Simulation summary

Mn₂RhPd (No. 65)
functional: r²SCAN
single-crystal elastic constant C44: 113 GPa
single-crystal elastic constant C55: 65.7 GPa
single-crystal elastic constant C66: 111 GPa

Ba₂Au₄AlSi₃ (No. 115)
functional: r²SCAN
single-crystal elastic constant C11: 140 GPa
single-crystal elastic constant C12: 43.0 GPa
single-crystal elastic constant C13: 62.7 GPa
single-crystal elastic constant C33: 114 GPa
single-crystal elastic constant C44: 55.9 GPa
single-crystal elastic constant C66: 30.9 GPa